β-NaFeO2-type ZnGeN2, (001) in-plane biaxial strain of +3% / DFT-PBE / CBM effective mass: 0.16 m₀